Within r²SCAN+D3(BJ)-ATM, Li2BeSiTe4 (I-4) (6 GPa) is found to have a static dielectric constant of 8.

Within PBEsol, Cs2SiCl6 (Fm-3m) is found to have a static dielectric constant of 6.

Cs4AuAgAs2 (C2/m) was studied in PBEsol (remark: doubtful), where its static dielectric constant equals 13.

Within PBEsol, LiAlSe2O8 (C2/m) is found to have a static dielectric constant of 11.

Within PBEsol, CsNaK4I6 (C2/m) is found to have a static dielectric constant of 7.

PbMg2CdZn2Se6 (Cm) was studied in r2SCAN, where its static dielectric constant equals 11.

Within PBEsol, YWN3 (R3c) (10 GPa) is found to have a static dielectric constant of 81.

ilmenite-type zinc metagermanate (biaxially strained by +2.4% in the (0001) plane) was studied in PBEsol, where its static dielectric constant equals 17.

Within r2SCAN, CsLiPdF6 (P312) is found to have a static dielectric constant of 5.

AcBr2I (Cmcm) (uniaxial strain ε = +1% along [010]) was studied in r2SCAN, where its static dielectric constant equals 10.

Within PBEsol, Na2La4Ta2S11O (P1) (1.5 GPa) is found to have a static dielectric constant of 28.

Within r2SCAN, chalcopyrite ZGP ((110) biaxial strain, ε∥ = +1%, ε⊥ = 0) is found to have a static dielectric constant of 12. Experiment gives unstrained ZnGeP2 (chalcopyrite, I-42d) a static permittivity of 11.48.

AgZn2GaS4 (I-42m) was studied in PBEsol, where its static dielectric constant equals 10.

Within r²SCAN+D3(BJ), 4H-zinc(II) sulfide (P6_3mc) is found to have a static dielectric constant of 8. As measured, ZnS (phase not stated) has a static permittivity of 8.32 (298 K, eps11, clamped, at 10 kHz).

Within PBEsol, K2BaSrI6 (R3) is found to have a static dielectric constant of 6.

Within AM05, half-Heusler ZrPdGe (F-43m) (remark: doubtful) is found to have a static dielectric constant of 23.